Calculated properties

Q: What does BEEF-vdW on rev-vdW-DF2 geometries give for an ordered monolayer of the amine C10H6F17N (R-NH2 → RNH2*, R = 1H,1H,2H,2H-perfluorodecyl) on bare WC(0001), ending in W (2.28 molecules/nm², 1 per cell) (remark: this kind of calculation missed its lab check; such changes were mostly too negative)?
A: The Φ<sub>coated</sub> − Φ<sub>uncoated</sub> is -0.86 eV.

Task: estimate the r2SCAN+rVV10 on rev-vdW-DF2 geometries result for an ordered monolayer of the carboxylic acid C13H26O2 (R-COOH → RCOO* + ½ H2, R = dodecyl) on bare CoSi2(111), ending in a Si-Co-Si trilayer (3.28 molecules per nm², 2 per cell) (remark: this kind of calculation missed its lab check; such changes were mostly too negative).
Answer: Φ<sub>coated</sub> − Φ<sub>uncoated</sub> -2.49 eV

Q: What does optB88-vdW on rev-vdW-DF2 geometries give for an ordered monolayer of the carboxylic acid C12H22O2 (R-COOH → RCOO* + ½ H2, R = undec-10-enyl) on bare Ir(111) (5.24 molecules per nm², 1 per cell) (remark: this kind of calculation missed its lab check; such changes were mostly too negative; noisy by about 0.05 eV)?
A: The Φ<sub>coated</sub> − Φ<sub>uncoated</sub> is -1.84 eV.

Task: estimate the rev-vdW-DF2 result for an ordered monolayer of the thiol C6H5F9S (R-SH → RS* + H*, R = 1H,1H,2H,2H-perfluorohexyl, H* on a surface anion) on bare m-ZrO<sub>2</sub>(-111) surface (2.25 molecules/nm², 1 per cell) (remark: this kind of calculation missed its lab check; such changes were mostly too negative).
Answer: vacuum level shift ΔE<sub>vac</sub> on coating, excluding band bending -0.40 eV